Y6Te3Se2 (space group R-3m) / r2SCAN+rVV10 / plasma frequency: 2.15 eV / rms Fermi velocity: 3.56 ×10⁵ m/s / resistivity times mean free path: 41.5 ×10⁻¹⁶ Ω m² / lowest plasma frequency: 1.34 eV / highest plasma frequency: 2.45 eV / resistivity times mean free path along best axis: 33.1 ×10⁻¹⁶ Ω m²
Rb2AsP2 (space group Fmmm) / r2SCAN+rVV10 / distance to the next valence band: 0.92 eV
Ba2PdAu7 (space group P-4m2) / r²SCAN / quadrupole coupling size (Pd): 53.5 MHz / highest NQR line (Pd): 16.1 MHz
MoNaF4 (space group P2_1/c) / r2SCAN+U / net magnetic moment: 0.00 μB/atom
BiCuNi (space group P4/nmm) / r²SCAN / electrons per atom (filled shells, Ni 3d): 9.0 / band centre from the Fermi level (filled shells, Ni 3d): -1.67 eV / electrons per atom (filled shells, Cu 3d): 9.8 / band centre from the Fermi level (filled shells, Cu 3d): -2.95 eV / electrons per atom (filled shells, Bi 6s): 1.8 / band centre from the Fermi level (filled shells, Bi 6s): -11.23 eV
Al2Cs4S5 (space group P-1) / r2SCAN+rVV10 / energy above hull: 0.0 meV/atom / cohesive energy: 3.91 eV/atom / density: 3.51 g/cm³
Zn2AgBa (space group Cmcm) / r²SCAN / colour CIELAB (L*): 80 / colour CIELAB (a*): 1 / colour CIELAB (b*): 2 / colour CIELAB (C*): 3
C6H12N2O5S (space group P-1) / r2SCAN + SOC / valence spin splitting: 0.00 meV / valence spin splitting coefficient α: 0.00 eV Å / conduction spin splitting: 0.00 meV / conduction spin splitting coefficient α: 0.00 eV Å
C20H26Cl6N6O4Pu (space group P-1) / r2SCAN+rVV10 shifted to the HSE06 gap / computed onset above band gap: 1.15 eV / onset of direct absorption at 10 per μm: 4.56 eV / direct absorption at 589 nm: 0.00 per μm / efficiency of an ideal solar cell 0.5 μm thick by direct absorption: 0.2 %
In3FeY3Ge2 (space group P-62m) / r²SCAN / field gradient Vzz (Y): 1.20 ×10²¹ V/m² / field gradient's asymmetry (Y): 0.76 / field gradient Vzz (Fe): -1.10 ×10²¹ V/m² / field gradient's asymmetry (Fe): 0.00 / field gradient Vzz (In): -13.6 ×10²¹ V/m² / field gradient's asymmetry (In): 0.14
Au3AgSc2 (space group P4mm) / r²SCAN / absorption of a small sphere in water (400 to 700 nm): 17 μm²/μm³ / absorption of a small sphere in water (700 to 1350 nm): 6.5 μm²/μm³
CrCoMg14O16 (space group P4/mmm) / r2SCAN+U / states at the Fermi level per eV per atom of its element (Co 3d): 1.04 / states at the Fermi level per eV per atom of its element (Cr 3d): 0.21 / states at the Fermi level per eV per atom of its element (O 2p): 0.008
PuAgCs2Br6 (space group P-3m1) / r2SCAN+rVV10 / site moments (Pu): 4.78 μB
In6RhNiBa2 (space group R-3m) / r²SCAN / interband ε2 (3 eV): 13 / interband ε2 (5 eV): 4.6
La2Mg3Ag2 (space group C2/m) / r²SCAN / plasma frequency: 3.65 eV / rms Fermi velocity: 4.22 ×10⁵ m/s / resistivity times mean free path: 16.7 ×10⁻¹⁶ Ω m² / lowest plasma frequency: 2.97 eV / highest plasma frequency: 4.34 eV / resistivity times mean free path along best axis: 12.3 ×10⁻¹⁶ Ω m²
RuNiLa2 (space group Amm2) / r²SCAN / electrons per atom (filled shells, La 5d): 2.2 / band centre from the Fermi level (filled shells, La 5d): -1.87 eV / electrons per atom (filled shells, La 4f): 0.2 / band centre from the Fermi level (filled shells, La 4f): -1.35 eV / electrons per atom (filled shells, Ni 3d): 8.8 / band centre from the Fermi level (filled shells, Ni 3d): -1.73 eV
Bi2Sn2In3 (space group Immm) / r2SCAN+rVV10 / volume: 28.4 Å³/atom
La2Ir3PdAs4 (space group P-4m2) / r²SCAN / interband ε2 (3 eV): 11 / interband ε2 (5 eV): 9.4
Ga3CuLa3Ge2 (space group P-62m) / r²SCAN / computed band gap: 0.00 eV
Bi2IrHf4 (space group I4/mcm) / r²SCAN / quadrupole coupling size (Bi): 198 MHz / highest NQR line (Bi): 32.7 MHz
AgTi2HfN (space group P4/mmm) / r²SCAN / quadrupole coupling size (Ti): 45.9 MHz / highest NQR line (Ti): 9.84 MHz / field gradient Vzz (Ag): 0.48 ×10²¹ V/m² / field gradient's asymmetry (Ag): 0.00 / field gradient Vzz (N): 0.53 ×10²¹ V/m² / field gradient's asymmetry (N): 0.00
Al2BaSi2 (space group P-3m1) / r²SCAN / field gradient Vzz (Ba): -6.17 ×10²¹ V/m² / field gradient's asymmetry (Ba): 0.00 / quadrupole coupling size (Ba): 35.2 MHz / highest NQR line (Ba): 17.6 MHz / field gradient Vzz (Al): 0.07 ×10²¹ V/m² / field gradient's asymmetry (Al): 0.00
YIrPO (space group P4/nmm) / r²SCAN / field gradient Vzz (Y): 6.66 ×10²¹ V/m² / field gradient's asymmetry (Y): 0.00 / field gradient Vzz (P): -4.43 ×10²¹ V/m² / field gradient's asymmetry (P): 0.00 / field gradient Vzz (O): 1.07 ×10²¹ V/m² / field gradient's asymmetry (O): 0.00
In3Zr (space group I4/mmm) / r²SCAN / mean Bader basin volume (Zr): 17.7 Å³ / mean Bader basin volume (In): 23.8 Å³
MgCu2SiSe4 (space group I-42m) / HSE / computed least direct gap: 2.01 eV / computed band gap with spin-orbit coupling: 1.98 eV
MgFeO3 (space group R-3) / r2SCAN+U / elastic constant (C11): 310 GPa / elastic constant (C12): 132 GPa / elastic constant (C13): 91.1 GPa / elastic constant (C33): 258 GPa / elastic constant (C44): 79.5 GPa / elastic constant (C14): 9.6 GPa
SnIr4Sr2Ge3 (space group P-4m2) / r²SCAN / interband ε2 (0.5 eV): 51 / interband ε2 (0.75 eV): 47 / interband ε2 (1 eV): 33 / interband ε2 (1.25 eV): 27 / interband ε2 (1.5 eV): 28 / interband ε2 (2 eV): 14
TiMnLiF6 (space group P321) / r2SCAN+U shifted to the HSE06 gap / onset of direct absorption at 1 per μm: 3.45 eV / computed onset above band gap: 0.08 eV / onset of direct absorption at 10 per μm: 5.85 eV / direct absorption at 589 nm: 0.00 per μm / efficiency of an ideal solar cell 0.5 μm thick by direct absorption: 0.4 %
SrLaCoO4 (space group Cmcm) / r2SCAN+U / nearest neighbours (Co–O): 1.90 Å / nearest neighbours (La–O): 2.44 Å / nearest neighbours (Sr–O): 2.46 Å
AuPtNbTa (space group P4mm) / r²SCAN / reflectance (450 nm): 51 % / reflectance (550 nm): 55 % / reflectance (633 nm): 52 % / reflectance (650 nm): 52 %
Ga2RhSr2 (space group C2/m) / r²SCAN / width of hyperbolic range: 0.00 eV / mean interband ε2 from 800 to 2500 nm: 32
Al3Pt2Sr4 (space group C2/m) / r²SCAN / colour CIELAB (L*): 79 / colour CIELAB (a*): 3 / colour CIELAB (b*): 10 / colour CIELAB (C*): 10